interstitial H in a stack of amorphous SiO2 between Ru(0001) electrodes with 1.1 more O per nm² (9.7 Å from the electrode surface plane at interface 1, inside amorphous SiO2, 10.5×10¹³ cm⁻²) was studied in HSE06 (remark: one site in one model; a lone defect's would differ; includes a false magnetism of the electrode; far spins add noise; only one void was searched; not checked against measurements), where its defect formation energy for electrons exchanged with the electrode Fermi level, with respect to H2 molecules equals 1.75 eV.
the Si_Hf defect in a Mo(110)/monoclinic HfO2(010)/Mo(110) capacitor (O excess of 5.6 nm⁻²) (in the m-HfO2 dielectric, 3.1 Å from the terminating plane of the electrode at interface 1, first shell of 7 O, density per area 9.4×10¹³ cm⁻²) was studied in PBEsol (remark: one site in one model; includes another atom's leaving its site; not checked against measurements), where its formation energy at the electrode Fermi level, referenced to Si and hcp Hf equals 3.51 eV.
interstitial O in a stack of monoclinic ZrO2(010) between TiN(001) electrodes (2.0 Å from the electrode's outer plane at interface 1, 9.2×10¹³ per cm²) was studied in r2SCAN (remark: one site in one model; the defect moves or rebonds away from this site; not checked against measurements), where its defect formation energy for electrons exchanged with the electrode Fermi level, with respect to O2 molecules equals -5.53 eV.
Within HSE06, interstitial O in a stack of monoclinic HfO2(010) between TiN(001) electrodes with 3.7 more O per nm² (10.4 Å from the electrode's outer plane at interface 1, in the monoclinic HfO2, 9.4×10¹³ per cm²) (remark: one site in one model; the defect moves or rebonds away from this site; a lone defect's would differ; only one void was searched; not checked against measurements) is found to have a defect formation energy for electrons exchanged with the electrode Fermi level, with respect to O2 molecules of -0.70 eV.
Within LAK, O on N's site in a stack of orthorhombic Hf0.5Zr0.5O2 between TiN(111) electrodes (3.5 Å inside the electrode from interface 1, at a site bonded to 6 Ti, 6.3×10¹³ per cm²) (remark: one site in one model; not checked against measurements) is found to have an E_f(EF,electrode) relative to molecular O2 and molecular N2 of -1.82 eV.
V_O in an Mo(110)/a-Al2O3/Mo(110) stack with 6.2 extra O atoms per nm² (interface 1, 1.2 Å from the electrode's outermost plane, site bonded to 1 Al and 3 Mo, 8.9×10¹³ /cm²) was studied in HSE06 (remark: one site in one model; not checked against measurements), where its defect formation energy for electrons exchanged with the electrode Fermi level, with respect to O2 molecules equals 3.67 eV, its gettering energy of this site's O into interior interstitial sites of the electrode (negative = favorable) equals 2.98 eV and its E(O moved to nearer interface) − E(O at this site) equals -0.81 eV.
C on O's site in a stack of amorphous HfO2 and amorphous SiO2 between TiN(001) electrodes with 1.7 more O per nm² (2.1 Å from the electrode's outer plane at interface 1 (with the amorphous HfO2), at a site bonded to 2 Hf + 1 Ti, 8.6×10¹³ per cm²) was studied in HSE06 (remark: one site in one model; includes a wider rearrangement of the stack; not checked against measurements), where its formation energy for an electron chemical potential equal to the electrode Fermi level, using graphite and gas-phase O2 molecules as references equals 6.97 eV.
F doping on the O site in an amorphous Al2O3 capacitor stack with W(110) electrodes on both sides (interface 1, 1.9 Å from the electrode's outermost plane, site bonded to 1 Al and 3 W, 8.8×10¹³ /cm²) was studied in PBEsol (remark: one site in one model; not checked against measurements), where its E_f(EF,electrode) relative to molecular F2 and molecular O2 equals 0.31 eV.
a Ta vacancy in a stack of amorphous HfO2 between TaN(001) electrodes with 4.8 more O per nm² (in the electrode's outer plane at interface 1, at a site bonded to 5 N + 1 O, 8.0×10¹³ per cm²) was studied in r2SCAN (remark: one site in one model; includes a wider rearrangement of the stack; not checked against measurements), where its formation energy at the electrode's Fermi level (against bcc Ta) equals -0.45 eV.
Within LAK, La doping on the Al site in an amorphous Al2O3 capacitor stack with Ru(0001) electrodes on both sides (interface 1, 2.8 Å from the electrode's outermost plane, site bonded to 3 O and 2 Ru, 10.5×10¹³ /cm²) (remark: one site in one model; the defect moves or rebonds away from this site; includes another atom's leaving its site; far spins add noise; not checked against measurements) is found to have a formation energy at the electrode's Fermi level (against double hcp La and fcc Al) of -0.17 eV.
Within PBEsol, interstitial O in a stack of amorphous HfO2 between W(110) electrodes (2.2 Å from the electrode's outer plane at interface 2, 8.8×10¹³ per cm²) (remark: one site in one model; includes another atom's leaving its site; includes a wider rearrangement of the stack; not checked against measurements) is found to have a defect formation energy for electrons exchanged with the electrode Fermi level, with respect to O2 molecules of -4.69 eV.
interstitial H in a stack of amorphous SiO2 between TiN(001) electrodes with 1.7 extra O per nm² (3.2 Å into the electrode, measured from interface 1, 8.6×10¹³/cm²) was studied in PBEsol (remark: one site in one model; not checked against measurements), where its defect formation energy for electrons exchanged with the electrode Fermi level, with respect to H2 molecules equals 2.05 eV.
Within PBEsol, O interstitial in an amorphous Al2O3 stack between TiN(001) electrodes with 5.2 nm⁻² excess O (distance to the outermost electrode plane 1.7 Å, interface 1, sheet density 8.6×10¹³ cm⁻²) (remark: one site in one model; the defect moves or rebonds away from this site; includes another atom's leaving its site; includes a wider rearrangement of the stack; not checked against measurements) is found to have a defect formation energy for electrons exchanged with the electrode Fermi level, with respect to O2 molecules of -1.60 eV.
the Ti_Hf substitution in the Ti3AlC(001)/amorphous HfO2/Ti3AlC(001) sandwich (interface 1, 2.2 Å from the electrode's outermost plane, site bonded to 1 Al and 5 O, 7.2×10¹³ /cm²) was studied in r2SCAN (remark: one site in one model; includes a wider rearrangement of the stack; not checked against measurements), where its formation energy at the electrode's Fermi level (against hcp Ti and hcp Hf) equals 0.72 eV.
Within LAK, interstitial C in a stack of amorphous SiO2 between Mo(110) electrodes with 1.8 more O per nm² (at interface 1, within the outer electrode plane, coverage 8.9×10¹³ cm⁻²) (remark: one site in one model; includes a wider rearrangement of the stack; not checked against measurements) is found to have a formation energy at the electrode's Fermi level (against graphite) of -0.08 eV.
Within r2SCAN, Al-for-Hf substitution in a monoclinic HfO2(001) stack with TaC(001) electrodes on both sides (interface 1, 2.2 Å from the electrode's outermost plane, site bonded to 1 C and 5 O, 7.5×10¹³ /cm²) (remark: one site in one model; not checked against measurements) is found to have a formation energy at the Fermi level of the electrode, with fcc Al and hcp Hf as reservoirs of 1.39 eV.
Within HSE06, interstitial O in a stack of amorphous HfO2 between Ru(0001) electrodes (2.2 Å from the electrode's outer plane at interface 1, 10.5×10¹³ per cm²) (remark: one site in one model; includes a wider rearrangement of the stack; run without spin; not checked against measurements) is found to have a defect formation energy for electrons exchanged with the electrode Fermi level, with respect to O2 molecules of -3.49 eV.
Within r2SCAN, Al_Ti in an amorphous-Ta2O5 stack between TiN(001) electrodes carrying 5.2×10¹⁴ additional O per cm² (at interface 1 in the electrode's terminating plane, bound to 5 N + 1 O, defect density 8.6×10¹³ per cm²) (remark: one site in one model; not checked against measurements) is found to have a formation energy at the Fermi level of the electrode, with fcc Al and hcp Ti as reservoirs of 1.71 eV.